Computed values

Compound	Space group	System	Theory	Remark	Result
CdSnBi<sub>2</sub>	I-42d, no. 122	(110) facet, t<sub>film</sub> = 7.1 Å	mBEEF	doubtful: it includes the strain energy of another functional's geometry	E<sub>surf</sub> 0.37 J m-2
PtPdCu<sub>2</sub>	Fm-3m, no. 225	(110) facet, t<sub>film</sub> = 8.4 Å	EAM (force field)	-	E<sub>surf</sub> 1.81 J m-2
Nb<sub>4</sub>NiP	P4/mcc, no. 124	(101) facet, t<sub>film</sub> = 3.8 Å	DFT-PBEsol	-	near-Fermi-level density of states (DOS, window half-width ≈ 0.2 eV) 0.982 states/eV per atom
ordered Hf<sub>0.5</sub>Zr<sub>1.5</sub>C	P-3m1, no. 164	-	SG4	doubtful: the average over energy may be far from the value at the Fermi level itself, and can even change the other way	near-Fermi-level density of states (DOS, window half-width ≈ 0.4 eV) 0.797 states/eV per atom
Sc<sub>2</sub>GaAlN<sub>4</sub>	Pm, no. 6	neutral point defect Al<sub>i</sub>, periodic cell with 32 atoms	DFT (r2SCAN)	-	calculated largest spacing between adjacent energy levels near the Fermi level 1.809 eV; calculated occupied-unoccupied gap 0.000 eV
HfTi4C5	I4/m	-	DFT (LDA)	doubtful: it includes the strain energy of another functional's geometry	E<sub>form</sub> -0.89 eV atom⁻¹
HfV<sub>2</sub>Ga<sub>4</sub>	I4/mmm, no. 139	neutral point defect Va<sub>Ga</sub>, 28-site supercell, all Δμ = 0 relative to the elemental phases	DFT (r2SCAN)	-	energy of formation 2.30 eV
Ba<sub>2</sub>MgAl<sub>7</sub>	P-4m2, no. 115	neutral point defect Va<sub>Al</sub> (site 3 of 5), periodic cell with 30 atoms	r2SCAN+SOC	-	near-Fermi-level density of states (DOS, window half-width ≈ 0.4 eV) 0.291 states/eV per atom
ordered Ta<sub>0.2</sub>Nb<sub>0.8</sub>	I4/m, no. 87	(001) facet, t<sub>film</sub> = 6.5 Å	DFT (r2SCAN)	-	work function φ 3.56 eV
Mn<sub>2</sub>FePdNi<sub>8</sub>	Amm2, no. 38	neutral point defect H<sub>i</sub>, periodic cell with 24 atoms	hybrid DFT (HSE06)	-	near-Fermi-level density of states (DOS, window half-width ≈ 0.4 eV) 0.182 states/eV per atom; near-E<sub>F</sub> spin polarization 4.67 %; net spin magnetization integrated over the cell 34.96 μB; highest spin moment of any atom 4.003 μB
UWC<sub>2</sub>	Pnma, no. 62	(001) facet, t<sub>film</sub> = 11.0 Å	DFT (r2SCAN)	-	near-Fermi-level density of states (DOS, window half-width ≈ 0.2 eV) 1.002 states/eV per atom
Rh5AgIn4	P4/mmm	-	hybrid DFT (HSE06)	doubtful: it includes the strain energy of another functional's geometry	E<sub>form</sub> -0.49 eV atom⁻¹
WV3SeTe7	R3m	neutral Se-on-Te antisite (site 7 of 7), 36-atom cell	rVV10	-	near-Fermi-level density of states (DOS, window half-width ≈ 0.4 eV) 0.479 states/eV per atom; near-E<sub>F</sub> spin polarization -10.59 %; net spin magnetization integrated over the cell 8.61 μB; highest spin moment of any atom 1.009 μB
rock-salt LaS	Fm-3m	neutral S vacancy, 32-atom cell, S-rich	PET-MAD-S 1.6 (machine-learned potential)	-	energy of formation 5.27 eV
Sb<sub>8</sub>Se<sub>3</sub>	C2/m, no. 12	-	rVV10	-	near-Fermi-level density of states (DOS, window half-width ≈ 0.4 eV) 0.180 states/eV per atom
MoRuRhCo	Pmm2, no. 25	-	DFT-PBEsol	-	length of lattice vector a 3.715 Å; unit-cell edge length b 3.736 Å; c-axis lattice parameter 7.477 Å; D<sub>calc</sub> 11.49 g/cm³; average distance from each atom to its closest neighbor 2.605 Å; mean separation ⟨d⟩ between ruthenium and its 12 closest neighbors 2.656 Å
MnCo<sub>2</sub>Sn	Fm-3m, no. 225	point defect Bi<sub>Co</sub>, 1 out of 16	PBEsol+DMFT	-	largest paramagnetic-state d-shell local moment at long times 3.609 μB; maximum instantaneous local moment of a d shell 3.746 μB
Hg<sub>2</sub>SrZnO<sub>4</sub>	P2/m, no. 10	-	DFT (r2SCAN)	-	calculated energy gap 1.76 eV
MnPt<sub>8</sub>	I4/mmm, no. 139	neutral point defect Mn<sub>Pt</sub> (next to 1 Mn and 11 Pt), periodic cell with 27 atoms	DFT (r2SCAN)	doubtful	net spin magnetization integrated over the cell 18.75 μB
MnCo<sub>3</sub>B<sub>2</sub>	Fmm2, no. 42	neutral point defect Va<sub>B</sub>, 36-site supercell, all Δμ = 0 relative to the elemental phases	hybrid DFT (HSE06)	doubtful: it includes the strain energy of another functional's geometry	energy of formation 1.26 eV
Ru<sub>3</sub>RhCo<sub>3</sub>	R3m, no. 160	(11-20) facet, t<sub>film</sub> = 6.5 Å	DFT-PBEsol	-	E<sub>surf</sub> 2.91 J m-2
In2CuMnS4	I-42m	neutral In vacancy, 32-atom cell	r2SCAN+rVV10	-	near-Fermi-level density of states (DOS, window half-width ≈ 0.4 eV) 0.177 states/eV per atom; near-E<sub>F</sub> spin polarization -36.36 %; net spin magnetization integrated over the cell 19.59 μB; highest spin moment of any atom 4.291 μB
Ag2SiS3	P21/c	-	DFT-PBEsol	-	calculated largest spacing between adjacent energy levels near the Fermi level 1.304 eV; calculated occupied-unoccupied gap 1.304 eV
Cr<sub>8</sub>N	P4<sub>2</sub>/mnm, no. 136	(100) facet, t<sub>film</sub> = 8.2 Å	DFT (LDA)	doubtful: it includes the strain energy of another functional's geometry	E<sub>surf</sub> 3.53 J m-2
Pd3AgCu2	P4/mmm	neutral Ag vacancy, 24-atom cell, from the pure elements	DFT (r2SCAN)	-	energy of formation 1.68 eV
Ca4S3	R-3m	(11-20) surface, 9.9 Å film	DFT-PBEsol	-	work function φ 2.49 eV
Yb<sub>4</sub>Bi<sub>3</sub>	I-43d, no. 220	-	hybrid DFT (HSE06)	-	near-Fermi-level density of states (DOS, window half-width ≈ 0.4 eV) 0.705 states/eV per atom
B1 cadmium oxide	-	(001) facet, t<sub>film</sub> = 11.8 Å	DFT (LDA)	doubtful	work function φ 5.21 eV
Ti<sub>5</sub>Cu<sub>2</sub>Ni	I4/mmm, no. 139	-	DFT-PBEsol	doubtful: the cell and its end members may not have kept one structure	energy relative to the composition-weighted average of Ti<sub>5</sub>Ni<sub>3</sub> and Ti<sub>5</sub>Cu<sub>3</sub> in their Im-3m forms 5.867 meV/atom
LaRhNiSi<sub>2</sub>	I-4m2, no. 119	-	DFT (LDA)	-	near-Fermi-level density of states (DOS, window half-width ≈ 0.2 eV) 0.925 states/eV per atom
Y<sub>3</sub>Au<sub>2</sub>Al<sub>3</sub>	P-62m, no. 189	-	MN12-SX	-	near-Fermi-level density of states (DOS, window half-width ≈ 0.4 eV) 0.505 states/eV per atom
CdInPS	R3m, no. 160	(11-20) facet, t<sub>film</sub> = 8.3 Å	HSE03	-	calculated smallest valence-to-conduction band gap at the same k-point 2.148 eV